DFT results

TiAg, slab model of the (101) surface, about 14 Å thick, with Cd for the outermost Ag by BLYP -> work function 3.35 eV
YZrGe(001) surface [I4/mmm, #139], 7.9 Å film by HSE -> work function 2.75 eV